Calculated properties

Compound	Case	Method	Remark	κL at 200 K [W/m·K]	κL at 400 K [W/m·K]	κL at 600 K [W/m·K]
4H-SiC	carbon-site germanium, 4H polytype, C(h) site, q = +1, 1 unpaired electron, no phonon-carrier scattering, defect concentration 1×10²⁰ cm⁻³, directionally averaged	r²SCAN + T-matrix and Boltzmann transport	this method missed its lab check on dopants that give free carriers; the defect's scattering is probably a little low; leaves out scattering by the defect's spin or reorientation; rough, as its electronic state depends on the k-points	236	113	79.2